Computed values

crystal, symmetry, theory, mean hole effective mass m_h* [mₑ]
Lu₂AgAuO₄, P2/m, "r2SCAN, averaged at 300 K", 0.90
SrSc₂Po₄, P2/c, "r2SCAN+rVV10, averaged at 300 K", 0.31
anti-K2NiF4-type Ba₄Sb₂O, -, "r2SCAN+rVV10, averaged at 300 K", 0.37
chalcopyrite AgAlTe₂, -, "r2SCAN+rVV10, averaged at 300 K", 0.57